DFT results

| Crystal | Symmetry | Functional | one-dimensional r.m.s. amplitude of vibration of barium atoms at 298 K [Å] | one-dimensional r.m.s. amplitude of vibration of copper atoms at 298 K [Å] | one-dimensional r.m.s. amplitude of vibration of sulfur atoms at 298 K [Å] |
|---|---|---|---|---|---|
| BaCuS3 | No. 4 | r2SCAN+rVV10 | 0.122 | 0.125 | 0.122 |